## TaRh5Ga4 (space group P4/mmm, No. 123), In_Ga (site 2 of 2), 1 in 16
r²SCAN results
density of states within about 0.4 eV of the Fermi level: 0.367 states/eV per atom